Simulation summary

At the HSEsol level, As2La2MnS2Zn in P-4m2, tetragonal (biaxial ε∥ = +0.5%, (100) plane) shows a net spin moment of 0.00 μ_B/atom. At the r²SCAN level, Fe2Ni2OsIr7 in Cmm2 shows a net spin moment of 0.61 μ_B/atom.